Calculated properties

crystal  space group  system  method  mean atomic volume [A^3/atom]
AuF₁₂Na₄Ni₃  P2₁/c, no. 14  -  r2SCAN  12
HfO₆SnZr  P2₁/c, no. 14  -  r²SCAN+rVV10  12
KBi2ScHfOs2O12  R3  -  HSE06  14
In₆Nb₇Ru₅Sn₉  Pmm2, no. 25  non-spin-polarized  r2SCAN  23
As₅Ca₃InW  Pm, no. 6  -  r2SCAN  25
CN₃P  R32, no. 155  -  r²SCAN+rVV10  10
PdHf2O6  P321  -  r2SCAN  12
CuGaNiS₃  C222₁, no. 20  -  r2SCAN  18
Fe₄Mo₃O₁₄  P4₂/mnm, no. 136  -  r²SCAN+U  11
Bi2CuInO6  P-1  -  HSE06+D3  13
AlCuMn₂  C2/m, no. 12  -  r2SCAN  14
Mn₆Sc₂W  I4₁/amd, no. 141  -  PBEsol  13
CaNdNi₆  R3m, no. 160  -  r2SCAN  14
Bi₄CaCd₂Mg₃  C2/m, no. 12  -  r²SCAN+rVV10  29
F₆SrTe  P2₁/c, no. 14  -  r2SCAN  14
InRu₂Sb₅  P2₁, no. 4  -  r²SCAN+rVV10  24
Hf₂O₃Se  P2₁/m, no. 11  -  r²SCAN+rVV10  14
As₂GeHf  Cmc2₁, no. 36  -  r²SCAN+rVV10  21
Ag₂O₄ScY  Pbcn, no. 60  -  r2SCAN  15
Al₁₁FeMn₃  P1, no. 1  non-spin-polarized  r2SCAN  14
Cr₃La  Cmcm, no. 63  -  r2SCAN  20
AlF₂Li₂N  P4/nmm, no. 129  -  r2SCAN  8
Ga₃O₆Zr  Pc, no. 7  -  r2SCAN  11
La₂Pu₃  I4/mmm, no. 139  -  r²SCAN+rVV10  28